DFT results

| Compound | Symmetry | System | Functional | Remark | Result |
|---|---|---|---|---|---|
| ZrIrAs | Imm2, No. 44 | neutral arsenic self-interstitial (Asᵢ), 24-atom simulation cell, with respect to the elemental phases | r2SCAN | - | formation enthalpy 2.70 eV |
| Fe₆Ga₂B | P31m, No. 157 | neutral gallium vacancy (VGa), 27-atom simulation cell, with respect to the elemental phases | HSE06 | doubtful: it includes the strain energy of another functional's geometry | formation enthalpy 1.22 eV |
| Zn₃Al | P4/mmm, No. 123 | - | r2SCAN | - | DOS within ~0.4 eV of E_F 0.294 states/eV per atom |
| Cu9Zn2Ge | P4/mmm | - | HSE06 | - | DOS within ~0.4 eV of E_F 0.214 states/eV per atom |
| Fe₃RuCoNi₂ | Amm2, No. 38 | - | PET-OMat-S (machine-learned potential) | - | frequency of the highest optical mode at Γ in the computed cell 298.7 cm^-1 |
| α-sodium metavanadate | - | substitutional cadmium on the sodium site (Cd_Na) (site 2 of 2), 1 out of 8 | mTASK | - | net μ_spin per cell 1 μB; highest spin moment of any atom 0.467 μB |
| NaAlSe₂ (001) | C2/m, No. 12 | slab thickness = 5.6 Å | HSE06 | - | EA 3.49 eV |
| Na₂CdSnBr₆ | R3, No. 146 | neutral bromine-on-sodium antisite defect (BrNa) (site 1 of 2), 30-atom simulation cell, with respect to the elemental phases | SCAN+rVV10 | doubtful: it includes the strain energy of another functional's geometry | formation enthalpy 3.66 eV |